Simulation summary

In2O3 (Ia-3) with Cl on 1.04% of the O sites (4.8×10²⁰ cm⁻³), periodic array of neutral dopants, at the undoped r2SCAN lattice, no spin-orbit coupling / TASK on r2SCAN geometries (remark: not checked against measurements) / Fermi velocity relative to that of the undoped band, corrected for supercell zone folding: 1 / unfolded-band spectral weight at kF: 99 % / Cl-projected weight of the band at EF: 0.5 % / band weight on replaced host atom (undoped, at FS): 0.4 %
decomposition of surface-bound Ir(CH2CHCH2)(CO)3 to surface-bound Ir(CH2CHCH)(CO)3 and H on Ir(111) with 5.6 coadsorbed NH per nm², periodic surface cell of 1.61 square nanometres / rev-vdW-DF2 (remark: the layer has a lower arrangement that the search missed; the barrier may be far too high, as the path may not begin at the reactant's lowest pose; the layer rearranges into a higher form than its reference, and a lower one may exist; the search may have missed a lower arrangement of the layer) / stretched C-H bond length in the TS geometry (bond breaking): 1.50 Å / magnitude of the imaginary vibrational wavenumber at the saddle point, slab kept rigid: 729 1/cm / net atomic Bader charges summed over the adsorbate in the transition state: -0.76 e / zero-point energy contribution to the forward activation barrier: -0.17 eV
diffusion of the interstitial C along the Σ5 (310)[001] symmetric tilt grain boundary in fluorite NiSi2 / RPBE (remark: not checked against measurements) / ΔEm ([001]): 1.62 eV / ΔEm ([1-30]): 1.79 eV / lowest-direction migration energy relative to bulk: 1.17 eV / migration barrier in the easiest direction minus the bulk's, plus the segregation energy: -0.85 eV
theta-Al2O3, defect pair of nitrogen replacing oxygen and fluorine replacing oxygen, charge +1, spin 1/2, on the O site with 3 Al at a mean 1.83 Å and the O site with 3 Al at a mean 1.79 Å, about C1 symmetry, nucleus: O with 3 Al at 1.73 to 1.90 Å, 2.84 Å from the atom with the most spin / hybrid DFT (HSE06) / p-projected spin magnetization within the atom's PAW sphere: 0.020 electrons
bare Cu2O(111), reaction InMe3 → InMe2* + Me* (dissociative adsorption), 1.24 nm² cell / rev-vdW-DF2//r2SCAN+rVV10 (remark: not checked against measurements; a more strongly bound state lies off this path; includes a rearrangement of the surface; the gas binds more strongly elsewhere, from where a barrier would be higher; the reference surface relaxed to a lower form; the surface rearranged as it relaxed) / ΔE_ads of the pre-reaction complex (negative when bound): -1.73 eV
PH3/RuO2(110), clean surface, not dissociated, surface concentration 0.85E14 cm-2 / vdW-DF2 (remark: the same calculation in r2SCAN+rVV10 missed its lab check; at best metastable, as a reacted form is lower in r2SCAN+rVV10) / ΔE_ads (negative means binding): -1.33 eV
4H-SiC in P63mc, defect pair of an interstitial oxygen atom and a silicon-on-carbon antisite, polytype 4H, quasicubic (k) site of the C sublattice, defect charge +1, total spin 1/2, local symmetry ≈ C1 / PBEsol on HSE06 geometries (remark: this charge is never the stable one) / integrated spin density summed over all C sites: 0.30 electrons / integrated spin density summed over all O sites: 0.07 electrons / integrated spin density summed over all Si sites: 0.63 electrons
HCO adsorbed on the Ru(0001) surface precovered with 5.9 × 10^14 C2H5/cm², periodic surface cell of 1.02 square nanometres / r2SCAN+rVV10//rev-vdW-DF2 (remark: the same calculation in rev-vdW-DF2 missed its lab check on clean surfaces; the layer rearranges into a higher form than its reference, and a lower one may exist; an adsorbed state may be short-lived) / formation energy taking CH4(g), H2O(g) and H2(g) as reference states: 1.89 eV / adsorption energy penalty vs. the clean surface (positive = weaker binding): 0.66 eV
non-crystalline In–Ga–Zn oxide with [In]:[Ga]:[Zn] = 3:2:1, O atom (bonded to 3 In and 1 Ga; 2.99 Å from the defect) (the lower in coupling of 2 such) at an O vacancy (charge 0; the missing O was bonded to 3 In and 1 Ga; nearest metals In at 1.9 Å, In at 2.1 Å, In at 2.4 Å, Ga at 2.4 Å and Ga at 3.7 Å) / LAK on r2SCAN geometries (remark: such values missed their lab check; a learned potential made the glass; it may ionize in a larger cell) / nuclear quadrupole coupling constant C_Q of ¹⁷O: -1.96 MHz
the reaction SiCH3* → CH3* + Si* on Si/Ti-terminated Ti5Si3(0001) / r2SCAN+rVV10//rev-vdW-DF2 (remark: the same calculation in rev-vdW-DF2 missed its lab check; run without spin, with rev-vdW-DF2's change with spin added; the program warned about an electronic state; the barrier may be too low, as DFT didn't follow the whole path) / Ea from the adsorbed reactant: 1.15 eV
HfSi(210) surface reaction SiBrCH3* → SiCH3* + Br* (Si-terminated slab, cell edges b < c < a) / optB88-vdW//rev-vdW-DF2 (remark: not checked against measurements) / ΔE_rxn (species adsorbed separately): 0.16 eV
GaN, defect pair of indium replacing gallium and aluminum replacing gallium, q = 0 / DFT (r2SCAN) (remark: such values missed their lab check, which had only other elements) / initial-state Ga 2p core-level binding-energy shift relative to the perfect crystal, averaged over 2 atoms 3.5 Å from the defect center: 0.03 eV / initial-state Ga 2p core-level binding-energy shift relative to the perfect crystal, averaged over 4 atoms 4.2 Å from the defect center: 0.03 eV / ΔEB(Ga 2p) w.r.t. perfect bulk (initial-state approx., 1 atom, 4.8 Å from defect center): 0.00 eV